Calculated properties

Formula & Space group & System & Theory & Remark & Result \\
\hline
chalcopyrite cadmium silicon diarsenide & I-42d, tetragonal & point defect Si_As & r2SCAN with HSE06 band edges & - & ZPL energy for electron capture by the 0 charge state 1.06 eV; structural relaxation energy after a defect of charge 0 captures an electron 0.12 eV; avg. phonon energy (e⁻ capture at q = 0) 31 meV; lower bound on the electron–phonon coupling strength (Huang–Rhys S) for electron capture at defect charge 0 4.0; classical nonradiative multiphonon (NMP) barrier for electron capture in charge state 0 1.80 eV; emission maximum assuming radiative electron capture by a center of charge 0 0.94 eV \\
monoclinic hafnium(IV) oxide & P2_1/c, monoclinic & point defect Ag_i & r2SCAN with HSE06 band edges & further charges may be stable & ZPL energy for electron capture by the +2 charge state 4.10 eV; structural relaxation energy after a defect of charge +2 captures an electron 1.33 eV; emission maximum assuming radiative electron capture by a center of charge +2 2.77 eV; PL band width W(300 K) for electron capture by the +2 state 0.72 eV \\
α-germanium(II) selenide & - & point defect N_Se & HSE06 hybrid DFT & - & ZPL energy for electron capture by the 0 charge state 1.17 eV; structural relaxation energy after a defect of charge 0 captures an electron 0.35 eV; avg. phonon energy (e⁻ capture at q = 0) 36 meV; lower bound on the electron–phonon coupling strength (Huang–Rhys S) for electron capture at defect charge 0 9.7; classical nonradiative multiphonon (NMP) barrier for electron capture in charge state 0 0.49 eV; emission maximum assuming radiative electron capture by a center of charge 0 0.82 eV \\
monoclinic sodium metathioantimonite & C2/c, monoclinic & point defect Yb_Na & r2SCAN with HSE06 band edges & further charges may be stable & ZPL energy for electron capture by the +2 charge state 1.16 eV; structural relaxation energy after a defect of charge +2 captures an electron 0.16 eV; emission maximum assuming radiative electron capture by a center of charge +2 1.01 eV; PL band width W(300 K) for electron capture by the +2 state 0.21 eV \\
RbGaCr2O8 & C2/m, monoclinic & point defect Ni_Ga & r2SCAN with HSE06 band edges & - & ZPL energy for electron capture by the 0 charge state 2.01 eV; structural relaxation energy after a defect of charge 0 captures an electron 0.79 eV; avg. phonon energy (e⁻ capture at q = 0) 81 meV; lower bound on the electron–phonon coupling strength (Huang–Rhys S) for electron capture at defect charge 0 9.7; classical nonradiative multiphonon (NMP) barrier for electron capture in charge state 0 0.48 eV; emission maximum assuming radiative electron capture by a center of charge 0 1.22 eV \\
ordered In0.875Al0.125As & F-43m, cubic & point defect Ce_In, Wyckoff position 4a (0, 0, 0) & r2SCAN+rVV10 with HSE06 band edges & - & ZPL energy for electron capture by the +1 charge state 0.52 eV; structural relaxation energy after a defect of charge +1 captures an electron 0.19 eV; avg. phonon energy (e⁻ capture at q = +1) 13 meV; lower bound on the electron–phonon coupling strength (Huang–Rhys S) for electron capture at defect charge +1 14.5; classical nonradiative multiphonon (NMP) barrier for electron capture in charge state +1 0.14 eV; emission maximum assuming radiative electron capture by a center of charge +1 0.33 eV \\
K3Au3Sb2 & R-3m, rhombohedral & point defect V_Au & r2SCAN+rVV10 with HSE06 band edges & - & zero-phonon energy for hole capture at a centre of charge -1 0.71 eV; relaxation energy for hole capture in charge state -1 0.15 eV; mean energy of the phonons coupled to hole capture by a centre of charge -1 10 meV; lower bound on the HR factor for hole capture at charge -1 14.7; ΔEb (classical, nonradiative hole capture, q = -1) 0.52 eV; luminescence band maximum for radiative capture of a hole by the defect with charge -1 0.56 eV \\
Bi2Si3O9 & P63/m & interstitial O & r2SCAN with HSE06 band edges & further charges may be stable & ZPL energy for electron capture by the -1 charge state 2.40 eV; structural relaxation energy after a defect of charge -1 captures an electron 1.85 eV; avg. phonon energy (e⁻ capture at q = -1) 73 meV; classical nonradiative multiphonon (NMP) barrier for electron capture in charge state -1 0.04 eV \\